r2SCAN run on AlN (wurtzite), Mg content 33.3% and Ta content 16.7% of cation sites, zero stress, single Al24Mg16Ta8N48 SQS, monodomain state (remark: not checked against measurements) finished: 31 component of the piezoelectric stress tensor e = -0.56 C m⁻², 15 component of the piezoelectric stress tensor e = -0.18 C m⁻², e31,f = -2.55 C m⁻²
LDA run on polar Pca2₁ phase of Hf0.5Zr0.5O2 with 6.25 cat.% Ce, biaxially strained (-3%) (001) film, one Hf15Zr15Ce2O64 special quasi-random supercell, monodomain state, direction 1 the long axis and direction 3 the polar axis, with P measured from fluorite (remark: not checked against measurements) finished: 31 component of the piezoelectric stress tensor e = -0.41 C m⁻², 32 component of the piezoelectric stress tensor e = -1.75 C m⁻², 15 component of the piezoelectric stress tensor e = 0.13 C m⁻², 24 component of the piezoelectric stress tensor e = 0.97 C m⁻²
r2SCAN+rVV10 run on polar orthorhombic (Pca21) HfO2 with Y on 12.5% of the cation sites and compensating vacancies on 3.12% of the O sites, biaxially strained (+2%) (111) film, one Hf28Y4O62 special quasi-random supercell, monodomain state, direction 1 the long axis and direction 3 the polar axis, with P measured from fluorite (remark: not checked against measurements) finished: 31 component of the piezoelectric stress tensor e = -1.04 C m⁻², 32 component of the piezoelectric stress tensor e = -1.40 C m⁻², 15 component of the piezoelectric stress tensor e = -0.02 C m⁻², 24 component of the piezoelectric stress tensor e = 1.08 C m⁻²
PBEsol run on polar orthorhombic (Pca21) ZrO2 with Al on 6.25% of the cation sites and compensating vacancies on 1.56% of the O sites, biaxially strained (-3%) (001) film, one Zr30Al2O63 special quasi-random supercell, monodomain state, direction 1 the long axis and direction 3 the polar axis, with P measured from fluorite (remark: not checked against measurements) finished: 31 component of the piezoelectric stress tensor e = 0.12 C m⁻², 32 component of the piezoelectric stress tensor e = -1.78 C m⁻², 15 component of the piezoelectric stress tensor e = 0.11 C m⁻², 24 component of the piezoelectric stress tensor e = 1.14 C m⁻²
LDA run on polar o-phase of ZrO2 (Pca2₁), (001)-oriented film, ε = -3% (biaxial), monodomain, x1 along the long cell axis, x3 along P referenced to fluorite (remark: not checked against measurements) finished: 31 component of the piezoelectric stress tensor e = -0.46 C m⁻², 32 component of the piezoelectric stress tensor e = -2.04 C m⁻², 15 component of the piezoelectric stress tensor e = 0.04 C m⁻², 24 component of the piezoelectric stress tensor e = 0.97 C m⁻²
r2SCAN run on polar orthorhombic (Pca21) HfO2 with Gd on 6.25% of the cation sites and compensating vacancies on 1.56% of the O sites, biaxially strained (+3%) (111) film, one Hf30Gd2O63 special quasi-random supercell, monodomain state, direction 1 the long axis and direction 3 the polar axis, with P measured from fluorite (remark: not checked against measurements) finished: 31 component of the piezoelectric stress tensor e = -6.00 C m⁻², 32 component of the piezoelectric stress tensor e = -3.51 C m⁻², 15 component of the piezoelectric stress tensor e = -0.78 C m⁻², 24 component of the piezoelectric stress tensor e = 0.57 C m⁻²
PBEsol run on ZnO (wurtzite), Be content 25% of cation sites, (0001) film, εxx = εyy = -3%, single SQS cell (Zn36Be12O48), single ferroelectric domain (remark: not checked against measurements) finished: 31 component of the piezoelectric stress tensor e = -1.02 C m⁻², 15 component of the piezoelectric stress tensor e = -0.58 C m⁻², e31,f = -1.12 C m⁻²
PBEsol run on polar orthorhombic (Pca21) ZrO2 with Sc on 18.8% of the cation sites and compensating vacancies on 4.69% of the O sites, zero external stress, one Zr26Sc6O61 SQS supercell, one domain, index 1 for the long axis and 3 for the polar axis, pointing along P relative to fluorite (remark: not checked against measurements; a more distorted form of the stress-free polar phase is lower) finished: 31 component of the piezoelectric stress tensor e = 0.67 C m⁻², 32 component of the piezoelectric stress tensor e = -1.14 C m⁻², 15 component of the piezoelectric stress tensor e = 0.13 C m⁻², 24 component of the piezoelectric stress tensor e = 1.11 C m⁻²
HSE06 run on Y,Ge-codoped polar orthorhombic (Pca2_1) ZrO2 with Y on 12.5% and Ge on 6.25% of the cation sites and compensating vacancies on 3.12% of the O sites, zero external stress, one Zr26Y4Ge2O62 SQS supercell, one domain, index 1 for the long axis and 3 for the polar axis, pointing along P relative to fluorite (remark: not checked against measurements; the polar phase is strongly distorted) finished: 31 component of the piezoelectric stress tensor e = -0.14 C m⁻², 32 component of the piezoelectric stress tensor e = -0.79 C m⁻², 15 component of the piezoelectric stress tensor e = 0.09 C m⁻², 24 component of the piezoelectric stress tensor e = 0.80 C m⁻²
HSE06 run on polar orthorhombic (Pca21) ZrO2 with Ge on 6.25% of the cation sites and uncompensated vacancies on 3.12% of the O sites, stress-free, one quasi-random Zr30Ge2O62 cell, single domain, axis 1 the long one and 3 along the polarization as counted from fluorite (remark: not checked against measurements) finished: 31 component of the piezoelectric stress tensor e = -1.96 C m⁻², 32 component of the piezoelectric stress tensor e = -1.78 C m⁻², 15 component of the piezoelectric stress tensor e = -0.39 C m⁻², 24 component of the piezoelectric stress tensor e = 0.56 C m⁻²
r2SCAN+rVV10 run on polar orthorhombic (Pca21) Hf0.5Zr0.5O2 with Sc on 18.8% of the cation sites and compensating vacancies on 4.69% of the O sites, zero external stress, one Hf13Zr13Sc6O61 SQS supercell, one domain, index 1 for the long axis and 3 for the polar axis, pointing along P relative to fluorite (remark: not checked against measurements; the polar phase is strongly distorted; a more distorted form of the stress-free polar phase is lower) finished: 31 component of the piezoelectric stress tensor e = 0.97 C m⁻², 32 component of the piezoelectric stress tensor e = -0.73 C m⁻², 15 component of the piezoelectric stress tensor e = 0.34 C m⁻², 24 component of the piezoelectric stress tensor e = 0.92 C m⁻²
PBEsol run on polar orthorhombic (Pca21) ZrO2 with Zn on 3.12% of the cation sites and compensating vacancies on 1.56% of the O sites, biaxially strained (-2%) (001) film, one Zr31ZnO63 special quasi-random supercell, monodomain state, direction 1 the long axis and direction 3 the polar axis, with P measured from fluorite (remark: not checked against measurements) finished: 31 component of the piezoelectric stress tensor e = -0.82 C m⁻², 32 component of the piezoelectric stress tensor e = -2.13 C m⁻², 15 component of the piezoelectric stress tensor e = -0.06 C m⁻², 24 component of the piezoelectric stress tensor e = 0.85 C m⁻²
r2SCAN run on polar orthorhombic (Pca21) Hf0.5Zr0.5O2 with Sc on 12.5% of the cation sites and compensating vacancies on 3.12% of the O sites, biaxially strained (0%) (111) film, one Hf14Zr14Sc4O62 special quasi-random supercell, monodomain state, direction 1 the long axis and direction 3 the polar axis, with P measured from fluorite (remark: not checked against measurements) finished: 31 component of the piezoelectric stress tensor e = -0.13 C m⁻², 32 component of the piezoelectric stress tensor e = -1.32 C m⁻², 15 component of the piezoelectric stress tensor e = 0.01 C m⁻², 24 component of the piezoelectric stress tensor e = 0.75 C m⁻²
r2SCAN+rVV10 run on polar orthorhombic (Pca21) Hf0.5Zr0.5O2 with Sr on 3.12% of the cation sites and compensating vacancies on 1.56% of the O sites, biaxially strained (+3%) (111) film, one Zr16Hf15SrO63 special quasi-random supercell, monodomain state, direction 1 the long axis and direction 3 the polar axis, with P measured from fluorite (remark: not checked against measurements) finished: 31 component of the piezoelectric stress tensor e = -2.67 C m⁻², 32 component of the piezoelectric stress tensor e = -2.33 C m⁻², 15 component of the piezoelectric stress tensor e = -0.43 C m⁻², 24 component of the piezoelectric stress tensor e = 0.75 C m⁻²
r2SCAN+rVV10 run on polar orthorhombic (Pca21) ZrO2 with N on 3.12% of the anion sites and compensating vacancies on 1.56% of the O sites, (001) film at -2% biaxial strain, Zr32O61N2 cell, single domain, axis 1 the long one and 3 along the polarization as counted from fluorite (remark: not checked against measurements) finished: 31 component of the piezoelectric stress tensor e = -0.56 C m⁻², 32 component of the piezoelectric stress tensor e = -1.80 C m⁻², 15 component of the piezoelectric stress tensor e = 0.01 C m⁻², 24 component of the piezoelectric stress tensor e = 0.83 C m⁻²
PBEsol run on w-Al0.75Sc0.25N with 6.25% Si and 2.08% compensating vacancies on the cation sublattice, (0001) film, εxx = εyy = +3%, single SQS cell (Al32Sc12Si3N48), single ferroelectric domain (remark: not checked against measurements) finished: 31 component of the piezoelectric stress tensor e = -0.47 C m⁻², 15 component of the piezoelectric stress tensor e = -0.09 C m⁻², e31,f = -4.50 C m⁻²
PBEsol run on wurtzite Al0.67Sc0.33N in which Be replaces 8.33% of the cations and O replaces 8.33% of the anions, zero stress, single Al28Sc16Be4N44O4 SQS, monodomain state (remark: not checked against measurements) finished: 31 component of the piezoelectric stress tensor e = -0.59 C m⁻², 15 component of the piezoelectric stress tensor e = -0.16 C m⁻², e31,f = -2.39 C m⁻²
LDA run on polar orthorhombic (Pca21) ZrO2 with Tm on 18.8% of the cation sites and compensating vacancies on 4.69% of the O sites, stress-free, one quasi-random Zr26Tm6O61 cell, single domain, axis 1 the long one and 3 along the polarization as counted from fluorite (remark: not checked against measurements; the polar phase is strongly distorted) finished: 31 component of the piezoelectric stress tensor e = 1.05 C m⁻², 32 component of the piezoelectric stress tensor e = -0.41 C m⁻², 15 component of the piezoelectric stress tensor e = 0.33 C m⁻², 24 component of the piezoelectric stress tensor e = 0.57 C m⁻²
r2SCAN run on GaN (wurtzite), Li content 12.5% and Nb content 12.5% of cation sites, zero stress, single Ga36Li6Nb6N48 SQS, monodomain state (remark: not checked against measurements; the gap is narrow, which makes responses unsure) finished: 31 component of the piezoelectric stress tensor e = -0.54 C m⁻², 15 component of the piezoelectric stress tensor e = -0.16 C m⁻², e31,f = -0.35 C m⁻²
LDA run on polar orthorhombic (Pca21) Hf0.5Zr0.5O2 with Lu on 12.5% of the cation sites and compensating vacancies on 3.12% of the O sites, zero external stress, one Hf14Zr14Lu4O62 SQS supercell, one domain, index 1 for the long axis and 3 for the polar axis, pointing along P relative to fluorite (remark: not checked against measurements) finished: 31 component of the piezoelectric stress tensor e = 0.66 C m⁻², 32 component of the piezoelectric stress tensor e = -1.01 C m⁻², 15 component of the piezoelectric stress tensor e = 0.31 C m⁻², 24 component of the piezoelectric stress tensor e = 0.94 C m⁻²
LDA run on wurtzite GaN with Ca on 33.3% of the cation sites and Ta on 16.7% of the cation sites, stress-free, one quasi-random Ga24Ca16Ta8N48 cell, single domain (remark: not checked against measurements) finished: 31 component of the piezoelectric stress tensor e = -0.41 C m⁻², 15 component of the piezoelectric stress tensor e = -0.37 C m⁻², e31,f = -1.74 C m⁻²
r2SCAN run on polar orthorhombic (Pca21) ZrO2 with Gd on 6.25% of the cation sites and compensating vacancies on 1.56% of the O sites, (001) film at -2% biaxial strain, one quasi-random Zr30Gd2O63 cell, single domain, axis 1 the long one and 3 along the polarization as counted from fluorite (remark: not checked against measurements) finished: 31 component of the piezoelectric stress tensor e = 0.82 C m⁻², 32 component of the piezoelectric stress tensor e = -1.82 C m⁻², 15 component of the piezoelectric stress tensor e = 0.16 C m⁻², 24 component of the piezoelectric stress tensor e = 1.14 C m⁻²
r2SCAN run on polar orthorhombic (Pca21) HfO2 with Ba on 3.12% of the cation sites and compensating vacancies on 1.56% of the O sites, (111) film at +3% biaxial strain, one quasi-random Hf31BaO63 cell, single domain, axis 1 the long one and 3 along the polarization as counted from fluorite (remark: not checked against measurements) finished: 31 component of the piezoelectric stress tensor e = -6.09 C m⁻², 32 component of the piezoelectric stress tensor e = -3.19 C m⁻², 15 component of the piezoelectric stress tensor e = -0.91 C m⁻², 24 component of the piezoelectric stress tensor e = 0.21 C m⁻²
r2SCAN+rVV10 run on polar orthorhombic (Pca21) ZrO2 with Ca on 9.38% of the cation sites and compensating vacancies on 4.69% of the O sites, zero external stress, one Zr29Ca3O61 SQS supercell, one domain, index 1 for the long axis and 3 for the polar axis, pointing along P relative to fluorite (remark: not checked against measurements; the polar phase is strongly distorted) finished: 31 component of the piezoelectric stress tensor e = -0.39 C m⁻², 32 component of the piezoelectric stress tensor e = -1.03 C m⁻², 15 component of the piezoelectric stress tensor e = 0.06 C m⁻², 24 component of the piezoelectric stress tensor e = 0.83 C m⁻²